Q: What does GGA-PBEsol give for W substituting for Ge in HfGeO4 (I41/a) (1 in 4)?
A: The theoretical largest energy gap near the Fermi level is 2.759 eV and the theoretical E_gap (HOMO-LUMO) is 0.412 eV.

Q: What does AM05 give for Mo substituting for V in γ-VH2 (Fm-3m) (1 in 16) (remark: doubtful: it includes the strain energy of another functional's geometry)?
A: The ΔE_sub is 0.86 eV.

Task: estimate the PET-MAD-S 1.6 (machine-learned potential) result for N replacing C (N_{C}) (next to 6 W) in C3NbW2 (P-6m2) (sublattice concentration 1/12).
Answer: ΔE_sub -0.82 eV

Q: What does GGA-PBEsol give for the (100) surface of TiCu4 (Pnma) (8.9 Å film)?
A: The γ_surf is 2.00 J m⁻².

Task: estimate the r²SCAN result for B3FeMn (Cmcm).
Answer: unit-cell parameter a 2.938 Å, cell length b 17.94 Å, unit-cell parameter c 2.945 Å, theoretical density 6.128 g cm⁻³, average nearest-neighbour interatomic distance 1.909 Å and shortest interatomic distance 1.711 Å

Q: What does HSE give for C3Lu7NY (Cm)?
A: The DOS near EF (about ±0.4 eV) is 0.351 states/eV per atom and the enthalpy of mixing ΔH_mix from the R-3m end members Y8C3N and Lu8C3N is 1.002 meV per atom.

Task: estimate the WC result for Bi substituting for Se (site 2 of 4) in Mg3Cd3S2Se4 (Cm) (1 in 12).
Answer: theoretical largest energy gap near the Fermi level 0.448 eV and theoretical E_gap (HOMO-LUMO) 0.000 eV

Q: What does DFT-LDA give for Ge substituting for Al (next to 2 Ag and 10 Al) in Ag5Al6 (C2/m) (1 in 18) (remark: doubtful: it includes the strain energy of another functional's geometry)?
A: The ΔE_sub is 0.27 eV.

Q: What does GGA-PBEsol give for a (101) film of VMo4Si3 (about 11 Å thick (on the ordered crystal's own axes))?
A: The theoretical electronic band gap is 0.00 eV.

Task: estimate the HSE result for the neutral Ni self-interstitial (Ni_{i}) in Al9Cu4Ni2 (P-3m1) (45-atom supercell, referenced to the pure elements) (remark: doubtful: it includes the strain energy of another functional's geometry).
Answer: formation energy E_f -1.16 eV

Q: What does GGA-PBEsol give for Sn replacing Cu (Sn_{Cu}) in rhombohedral CuLaO3 (sublattice concentration 1/8)?
A: The DOS near EF (about ±0.4 eV) is 0.282 states/eV per atom.

Q: What does HSE give for La2Se12Ti13 (P1) (intermediate pair configuration) (remark: doubtful: it includes the strain energy of another functional's geometry)?
A: The pair interaction energy E_int (negative values indicate attraction) is -1.533 eV.

Task: estimate the HSE result for O8SeSrV2 (C2/m).
Answer: median optical transition energy E_med 6.827 eV

Q: What does r²SCAN give for Pd2Si2Zr (I4/mmm)?
A: The DOS near EF (about ±0.4 eV) is 0.474 states/eV per atom, the arithmetic mean of the Voigt and Reuss shear moduli is 61.70 GPa, the Young's modulus (Voigt–Reuss–Hill average) is 165.4 GPa, the C11 is 222.2 GPa, the C12 is 132.5 GPa and the C13 is 145.7 GPa.

Q: What does r²SCAN give for Cd substituting for In in AgInTe2 (Pna21) (1 in 8)?
A: The ΔE_sub is 0.54 eV.

Task: estimate the r²SCAN result for the (100) surface of IrTe6V2 (C2/m) (9.6 Å thick).
Answer: average nearest-neighbour interatomic distance 2.677 Å, slab thickness between the outermost nuclei 8.734 Å and shortest interatomic distance 2.664 Å

Task: estimate the TPSS result for As replacing Ge (As_{Ge}) (site 2 of 3) in Ca2Ge4Pt3Zr (P-4m2) (dopant: As, 25%).
Answer: DOS near EF (about ±0.4 eV) 0.430 states/eV per atom

Task: estimate the r²SCAN result for Zr2BTe (P63/mmc).
Answer: DOS near EF (about ±0.4 eV) 0.416 states/eV per atom

Q: What does Stillinger-Weber (force field) give for CdHgSSe (Pmn21)?
A: The arithmetic mean of the Voigt and Reuss shear moduli is 28.01 GPa, the Young's modulus (Voigt–Reuss–Hill average) is 72.61 GPa, the νH is 0.296, the aggregate compressional wave velocity VP is 3.806 km s⁻¹, the vt (polycrystal) is 2.048 km s⁻¹ and the Debye temperature ΘD from the average sound velocity is 228.7 K.

Q: What does BEEF-vdW give for the (110) surface of GaAlAsSb (Pmc21) (14.4 Å film)?
A: The ionisation energy is 5.05 eV.

Q: What does vdW-DF-cx give for AlB2-type B2Nb (P6/mmm)?
A: The DOS near EF (about ±0.4 eV) is 0.350 states/eV per atom.

Task: estimate the r2SCAN+D3(BJ) result for Cu2VSe3S (Cm).
Answer: theoretical density 4.790 g cm⁻³, average nearest-neighbour interatomic distance 2.245 Å, unit-cell parameter a 7.795 Å, cell length b 7.668 Å, unit-cell parameter c 5.188 Å and conventional unit cell angle β 92.03 degrees

Task: estimate the GGA-PBEsol result for Co2CuHf3 (P4/mmm).
Answer: theoretical electronic band gap 0.00 eV

Q: What does TPSS give for cubic CaF2?
A: The theoretical largest energy gap near the Fermi level is 7.705 eV and the theoretical E_gap (HOMO-LUMO) is 7.705 eV.
In the lab, it shows a band gap of 12.5 eV.

Task: estimate the r2SCAN+D3(BJ)-ATM result for Al3O6Y (C2/c).
Answer: theoretical Eg^dir 5.585 eV

Task: estimate the GAM result for Nb substituting for Rh in CsCl-type RhIn (Pm-3m) (1 in 16).
Answer: DOS near EF (about ±0.4 eV) 0.546 states/eV per atom

Task: estimate the GGA-PBEsol result for Cd2Hg2SSe4Zn (Cm).
Answer: cell volume per atom 26.5 Å³ per atom

Q: What does r²SCAN give for Ga substituting for Mn in MnCrF5 (C2/c) (1 in 4)?
A: The unit-cell parameter a is 8.583 Å, the cell length b is 6.221 Å, the unit-cell parameter c is 7.500 Å and the ΔV_atom/V_atom is -0.089 %.

Task: estimate the r²SCAN result for Mg2Cd2Zn2Se5S (C2).
Answer: CBM effective mass 0.16 mₑ

Q: What does rev-vdW-DF2 give for Br replacing S (Br_{S}) in PSSe2Y4 (P2/m) (sublattice concentration 1/4) (remark: doubtful: it includes the strain energy of another functional's geometry)?
A: The ΔE_sub is 2.20 eV.

Q: What does HSE give for the (11-20) surface of CCdN2 (R-3m) (5.3 Å thick)?
A: The γ_surf is 0.47 J m⁻².

Task: estimate the r²SCAN result for Hf substituting for Zn in LiNbO3-type ZnTiO3 (R3c) (1 in 8).
Answer: total magnetization of the cell 2 μ_B and largest atomic spin magnetic moment 0.301 μ_B